Compound, Symmetry, Functional, Lowest Γ-point phonon frequency excluding acoustic modes (imaginary reported as negative) [1/cm]
TaPd6Al, "P4/mmm, No. 123", DFT-HSE06, 99.30